Q: What does DFT (r2SCAN) give for a neutral vacancy on the antimony sublattice (V(Sb)) (site 3 of 7) in Ti4GeSb7 in Pm, no. 6 (24-atom cell)?
A: The average outward displacement of the defect's nearest neighbors is 0.046 angstrom and the maximum change in position of a host atom is 0.171 angstrom.

Task: estimate the DFT (r2SCAN) result for a neutral O vacancy (next to 2 Ti and 1 W) in HfWTi2O8 in Cmmm (24-atom cell).
Answer: average outward displacement of the defect's nearest neighbors -0.231 angstrom and maximum change in position of a host atom 0.610 angstrom

Task: estimate the DFT (r2SCAN) result for a neutral vacancy on the hydrogen sublattice (V(H)) in KH2CoPO5 in Pmn2_1, no. 31 (40-atom cell).
Answer: average outward displacement of the defect's nearest neighbors 0.146 angstrom and maximum change in position of a host atom 0.249 angstrom

Q: What does r²SCAN+rVV10 give for a neutral Se vacancy (site 1 of 4) in WMoSe4 in R3m (24-atom cell)?
A: The average outward displacement of the defect's nearest neighbors is -0.086 angstrom and the maximum change in position of a host atom is 0.095 angstrom.

Q: What does DFT (r2SCAN) give for a neutral vacancy on the copper sublattice (V(Cu)) in MnPdCu4 in F-43m, no. 216 (24-atom cell)?
A: The average outward displacement of the defect's nearest neighbors is -0.128 angstrom and the maximum change in position of a host atom is 0.154 angstrom.

Q: What does DFT (r2SCAN) give for a neutral vacancy on the iron sublattice (V(Fe)) (site 4 of 4) in NbFe8Al3 in P3m1, no. 156 (36-atom cell)?
A: The average outward displacement of the defect's nearest neighbors is -0.036 angstrom and the maximum change in position of a host atom is 0.342 angstrom.

Q: What does DFT (r2SCAN) give for a neutral arsenic-on-chlorine antisite defect (As(Cl)) in Ca3AsClBr2 in P4/mmm, no. 123 (28-atom cell)?
A: The average outward displacement of the defect's nearest neighbors is 0.059 angstrom and the maximum change in position of a host atom is 0.059 angstrom.

Task: estimate the DFT (PBEsol) result for a neutral chromium-on-tungsten antisite defect (Cr(W)) in WCr2 in Fd-3m, no. 227 (24-atom cell).
Answer: average outward displacement of the defect's nearest neighbors -0.020 angstrom and maximum change in position of a host atom 0.025 angstrom

Task: estimate the DFT (r2SCAN) result for a neutral Zn-on-Rh antisite in Ca2Rh3Zn in R-3m (24-atom cell).
Answer: average outward displacement of the defect's nearest neighbors 0.015 angstrom and maximum change in position of a host atom 0.082 angstrom

Q: What does DFT (r2SCAN) give for a neutral vacancy on the bromine sublattice (V(Br)) in vacancy-ordered double perovskite cesium tellurium bromide (36-atom cell)?
A: The average outward displacement of the defect's nearest neighbors is -0.202 angstrom and the maximum change in position of a host atom is 0.202 angstrom.

Q: What does DFT (r2SCAN) give for a neutral vacancy on the iron sublattice (V(Fe)) in RuFeTe4 in P2/m, no. 10 (24-atom cell)?
A: The average outward displacement of the defect's nearest neighbors is 0.048 angstrom and the maximum change in position of a host atom is 0.087 angstrom.

Q: What does DFT (r2SCAN) give for a neutral vacancy on the magnesium sublattice (V(Mg)) (14-fold site) in Mg4Ag3Ge in R-3m, no. 166 (32-atom cell)?
A: The average outward displacement of the defect's nearest neighbors is -0.054 angstrom and the maximum change in position of a host atom is 0.171 angstrom.

Task: estimate the DFT (r2SCAN) result for a neutral In vacancy (site 3 of 5) in In5GaN6 in Cm (36-atom cell).
Answer: average outward displacement of the defect's nearest neighbors 0.221 angstrom and maximum change in position of a host atom 0.239 angstrom

Q: What does DFT (r2SCAN) give for a neutral aluminum-on-titanium antisite defect (Al(Ti)) in Zr2TiAl3 in P6_3/mmc, no. 194 (36-atom cell)?
A: The average outward displacement of the defect's nearest neighbors is 0.009 angstrom and the maximum change in position of a host atom is 0.035 angstrom.

Q: What does DFT (r2SCAN) give for a neutral zinc-on-antimony antisite defect (Zn(Sb)) in SrZnSbF in P4/nmm, no. 129 (32-atom cell)?
A: The average outward displacement of the defect's nearest neighbors is -0.129 angstrom and the maximum change in position of a host atom is 0.151 angstrom.

Task: estimate the DFT (r2SCAN) result for a neutral Ca-on-Cs antisite in Cs2CaMnF6 in Fm-3m (30-atom cell).
Answer: average outward displacement of the defect's nearest neighbors -0.060 angstrom and maximum change in position of a host atom 1.113 angstrom

Q: What does DFT (r2SCAN) give for a neutral N vacancy in Ca2NI in P63/mmc (32-atom cell)?
A: The average outward displacement of the defect's nearest neighbors is 0.143 angstrom and the maximum change in position of a host atom is 0.144 angstrom.

Task: estimate the DFT (PBEsol) result for a neutral vacancy on the indium sublattice (V(In)) (next to 6 As) in In3As2Sb in P-3m1, no. 164 (24-atom cell).
Answer: average outward displacement of the defect's nearest neighbors 0.071 angstrom and maximum change in position of a host atom 0.291 angstrom

Task: estimate the DFT (r2SCAN) result for a neutral vacancy on the antimony sublattice (V(Sb)) (site 2 of 6) in In4Al3AsSb6 in P1, no. 1 (28-atom cell).
Answer: average outward displacement of the defect's nearest neighbors -0.234 angstrom and maximum change in position of a host atom 0.731 angstrom

Task: estimate the DFT (r2SCAN) result for a neutral palladium-on-gold antisite defect (Pd(Au)) (next to 5 Au and 5 Zr) in Zr2PdAu3 in P4mm, no. 99 (24-atom cell).
Answer: average outward displacement of the defect's nearest neighbors -0.023 angstrom and maximum change in position of a host atom 0.029 angstrom

Q: What does DFT (PBEsol) give for a neutral Sn vacancy in V2FeNiSn2 in I-42d (24-atom cell)?
A: The average outward displacement of the defect's nearest neighbors is -0.216 angstrom and the maximum change in position of a host atom is 1.257 angstrom.

Q: What does DFT (PBEsol) give for a neutral Co-on-W antisite in WRh2Co in Ama2 (32-atom cell)?
A: The average outward displacement of the defect's nearest neighbors is -0.010 angstrom and the maximum change in position of a host atom is 0.022 angstrom.

Task: estimate the DFT (r2SCAN) result for a neutral vacancy on the oxygen sublattice (V(O)) in A-site-ordered perovskite LuFe4Cu3O12 (40-atom cell) (remark: doubtful).
Answer: average outward displacement of the defect's nearest neighbors 0.020 angstrom and maximum change in position of a host atom 0.251 angstrom

Task: estimate the DFT (r2SCAN) result for a neutral Rh vacancy (5-fold site) in BaRh6Ge4 in P-6m2 (33-atom cell).
Answer: average outward displacement of the defect's nearest neighbors -0.003 angstrom and maximum change in position of a host atom 0.102 angstrom

Q: What does DFT (r2SCAN) give for a neutral vacancy on the gallium sublattice (V(Ga)) (site 1 of 2) in Ga2Al3N5 in R3m, no. 160 (40-atom cell)?
A: The average outward displacement of the defect's nearest neighbors is 0.179 angstrom and the maximum change in position of a host atom is 0.242 angstrom.

Task: estimate the DFT (PBEsol) result for a neutral Mn-on-Co antisite (8-fold site) in MnCo2Ga4 in P4/mmm (28-atom cell).
Answer: average outward displacement of the defect's nearest neighbors 0.015 angstrom and maximum change in position of a host atom 0.044 angstrom

Task: estimate the DFT (r2SCAN) result for a neutral Si vacancy (9-fold site) in LaNi6Si4 in P-6m2 (33-atom cell).
Answer: average outward displacement of the defect's nearest neighbors -0.030 angstrom and maximum change in position of a host atom 0.034 angstrom

Task: estimate the r²SCAN+D3(BJ) result for a neutral vacancy on the selenium sublattice (V(Se)) (site 3 of 5) in SnPt2SSe5 in P3m1, no. 156 (36-atom cell).
Answer: average outward displacement of the defect's nearest neighbors -0.017 angstrom and maximum change in position of a host atom 0.672 angstrom

Task: estimate the DFT (r2SCAN) result for a neutral vacancy on the calcium sublattice (v(Ca)) (site 1 of 3) in Ca5VO6 in C2/m, no. 12 (36-atom cell) (remark: not the ground state).
Answer: average outward displacement of the defect's nearest neighbors 0.199 angstrom and maximum change in position of a host atom 0.302 angstrom

Q: What does DFT (r2SCAN) give for a neutral titanium-on-molybdenum antisite defect (Ti(Mo)) in Ti4MoC4N in R-3m, no. 166 (40-atom cell)?
A: The average outward displacement of the defect's nearest neighbors is -0.013 angstrom and the maximum change in position of a host atom is 0.015 angstrom.

Q: What does DFT (r2SCAN) give for a neutral Co-on-Ni antisite in FeCoNi4S8 in I-4m2 (28-atom cell)?
A: The average outward displacement of the defect's nearest neighbors is -0.029 angstrom and the maximum change in position of a host atom is 0.035 angstrom.

Q: What does DFT (r2SCAN) give for a neutral vacancy on the cesium sublattice (V(Cs)) in CsMg2Cd2As3 in P4mm, no. 99 (32-atom cell)?
A: The average outward displacement of the defect's nearest neighbors is -0.007 angstrom and the maximum change in position of a host atom is 0.103 angstrom.